Simulation summary

Compound & Symmetry & Theory & Calculated band gap [eV] \\
\hline
orthorhombic TiPt$_4$Al$_3$ & Pmma & DFT (r2SCAN) & 0.0 \\
Rb2UCl5 & Pnma & hybrid DFT (HSE06) & 3.3 \\
orthorhombic Zr$_6$FeS$_2$ & Pnnm & DFT (r2SCAN) & 0.0 \\
tetragonal La$_2$NbPt$_3$Si$_4$ & P$\bar{4}$m2 & DFT (r2SCAN) & 0.0 \\